Calculated properties

Calculations on platinum replacing aluminum in aluminum nitride (AlN) (charge 0, spin 3/2, about C3v symmetry) with DD-PBE0 on HSE06 geometries yield a total net spin on aluminum atoms of 0.15 electrons, a total net spin on nitrogen atoms of 1.33 electrons and a total net spin on platinum atoms of 1.52 electrons.

Calculations on F on O's site next to interstitial H in θ-Al2O3 in C2/m (charge +1, spin 1/2, on the O site with 3 Al at a mean 1.83 Å, about C1 symmetry) with r2SCAN on HSE06 geometries (remark: this charge is never the stable one) yield a total net spin on aluminum atoms of 0.08 electrons, a total net spin on fluorine atoms of 0.03 electrons, a total net spin on hydrogen atoms of 0.50 electrons and a total net spin on oxygen atoms of 0.39 electrons.